First-principles data

When Zr4MnRu3 (#123) is calculated with r²SCAN, the E_form is -0.53 eV atom⁻¹.
We ran r²SCAN on Sr3Au4Ge4 (#71) and found that its bare Drude plasma energy is 3.69 eV, its smallest eigenvalue of the unscreened plasma frequency tensor is 2.44 eV, its lowest volume plasmon energy Ep is 12.33 eV, its plasmonic figure of merit −ε′/ε″ at 633 nm is 0.67, its solar-weighted absorptance of an optically thick sample is 40 % and its daylight transmission at 10 nm thickness is 39 %.
We ran r²SCAN on K3AuGe4 (#59) and found that its E_hull is 0.0 meV/atom, its cohesion energy is 3.00 eV atom⁻¹, its density ρ is 4.13 g/cc and its formation energy E_f calculated with spin–orbit coupling (SOC) is -0.317 eV atom⁻¹.
We ran r²SCAN on Mn2Co5SiB2 (#127) and found that its main component Vzz of the EFG tensor at Mn is 2.77 ×10²¹ V/m², its Mn-site field-gradient asymmetry parameter is 0.80, its Mn quadrupolar coupling magnitude is 22.1 MHz, its highest Mn NQR frequency is 6.04 MHz, its main component Vzz of the EFG tensor at Si is 1.84 ×10²¹ V/m² and its Si-site field-gradient asymmetry parameter is 0.00.
When C4H18Cl6Hg3N2O2S2 (P-1) is calculated with r2SCAN+rVV10, the E_hull is 63 meV/atom, the cohesion energy is 3.39 eV atom⁻¹, the density ρ is 3.63 g/cc and the formation energy E_f calculated with spin–orbit coupling (SOC) is -0.568 eV atom⁻¹.
When Cu2AuF8 (#2) is calculated with r2SCAN+rVV10, the elastic stiffness constant C24 is 10.7 GPa, the elastic stiffness constant C25 is -10.4 GPa, the elastic stiffness constant C26 is 1.6 GPa, the elastic stiffness constant C34 is 3.3 GPa, the elastic stiffness constant C35 is -8.5 GPa and the elastic stiffness constant C36 is -1.6 GPa.
When Cu15Ta3Nb2S20 (P-42m) is calculated with r²SCAN, the average partial charge on copper by Bader partitioning is 0.48 e, the average partial charge on tantalum by Bader partitioning is 1.86 e, the average partial charge on niobium by Bader partitioning is 1.72 e and the average partial charge on sulfur by Bader partitioning is -0.81 e.
We ran r²SCAN on NbW2B4 (#71) and found that its bandgap calculated with spin–orbit coupling (SOC) is 0.00 eV.
When Ti5Tc4Cu (#123) is calculated with r²SCAN, the real permittivity ε′ at 633 nm is 10 and the ε″(633 nm) is 27.
We ran r²SCAN on Sc2Fe9Al8 (#166) and found that its shortest Fe–Fe distance is 2.45 Å, its nearest-neighbour Fe–Al distance is 2.50 Å and its nearest-neighbour Sc–Al distance is 2.95 Å.
We ran r²SCAN on Fe2GeSi (#123) and found that its ε2 at 3 eV excluding the intraband (Drude) term is 17 and its ε2 at 5 eV excluding the intraband (Drude) term is 8.6.
When Ti2NiPdCu2Ga2 (P-4m2) is calculated with r²SCAN, the CIELAB lightness is 71, the CIELAB red-green coordinate a* is 1, the CIE 1976 b* coordinate is 0.00 and the C* value in CIELAB color space is 1.
When C18H13Br (#2) is calculated with r2SCAN+rVV10, the C 2p electron count per atom (filled states) is 3.1, the H 1s electron count per atom (filled states) is 0.7, the centroid of the occupied H 1s PDOS (E_VBM = 0) is -5.69 eV, the Br 4p electron count per atom (filled states) is 5.1 and the centroid of the occupied Br 4p PDOS (E_VBM = 0) is -2.42 eV.
When Ag2BrF2 (Immm) is calculated with r²SCAN, the E_form is -0.98 eV atom⁻¹.
We ran r²SCAN on CaPd6As4 (#187) and found that its elastic stiffness constant C11 is 180 GPa, its elastic stiffness constant C12 is 124 GPa, its elastic stiffness constant C13 is 106 GPa, its elastic stiffness constant C33 is 162 GPa and its elastic stiffness constant C44 is 28.8 GPa.
We ran r²SCAN on Pt3ZnB (C2/m) and found that its abs. cross section per particle volume (small sphere in water, 400–700 nm) is 17 μm²/μm³ and its abs. cross section per particle volume (small sphere in water, 700–1350 nm) is 5.2 μm²/μm³.
When Sr2Rh3Ge2 (#51) is calculated with r²SCAN, the Rh 4d electron count per atom (filled states) is 8.6, the occupied Rh 4d band centre relative to EF is -2.26 eV, the Ge 4s electron count per atom (filled states) is 1.5, the occupied Ge 4s band centre relative to EF is -8.94 eV, the Ge 4p electron count per atom (filled states) is 3.1 and the occupied Ge 4p band centre relative to EF is -3.07 eV.
When TaCrIr2 (P4/mmm) is calculated with r²SCAN, the Ta 5d electron count per atom (filled states) is 3.9, the occupied Ta 5d band centre relative to EF is -3.60 eV, the Cr 3d electron count per atom (filled states) is 4.9, the occupied Cr 3d band centre relative to EF is -2.20 eV, the Ir 5d electron count per atom (filled states) is 7.9 and the occupied Ir 5d band centre relative to EF is -3.50 eV.
We ran r²SCAN on SrPdZnSn2 (#129) and found that its main component Vzz of the EFG tensor at Sr is 3.75 ×10²¹ V/m², its Sr-site field-gradient asymmetry parameter is 0.00, its Sr quadrupolar coupling magnitude is 27.7 MHz, its highest Sr NQR frequency is 4.61 MHz, its main component Vzz of the EFG tensor at Pd is -3.29 ×10²¹ V/m² and its Pd-site field-gradient asymmetry parameter is 0.00.
We ran r2SCAN+rVV10 on Ac2SI2 (#166) and found that its nearest-neighbour Ac–S distance is 3.01 Å and its nearest-neighbour Ac–I distance is 3.37 Å.
When Hf3C2N (#164) is calculated with r²SCAN, the wavelength of the reflectance dip is 480 nm and the reflectance at the dip is 24 %.
We ran r²SCAN on 2H-YCuO2 (P63/mmc) and found that its main component Vzz of the EFG tensor at Y is 11.8 ×10²¹ V/m², its Y-site field-gradient asymmetry parameter is 0.00, its main component Vzz of the EFG tensor at Cu is -9.05 ×10²¹ V/m², its Cu-site field-gradient asymmetry parameter is 0.00, its Cu quadrupolar coupling magnitude is 48.2 MHz and its highest Cu NQR frequency is 24.1 MHz.
We ran r²SCAN on AgHgVO4 (#5) and found that its me* (DOS) is 1.5 m_e, its Nc at 300 K is 4.7e+19 cm⁻³, its energy difference between the first and second conduction bands is 0.93 eV, its effective mass of holes is 2.3 m_e, its mh* (DOS) is 5.0 m_e and its valence band effective density of states Nv at 300 K is 2.8e+20 cm⁻³.
When V3Rh2Ir3 (#71) is calculated with r²SCAN, the worst-axis ρ0λ is 13.0 ×10⁻¹⁶ Ω m² and the spin polarisation of the current is 6 %.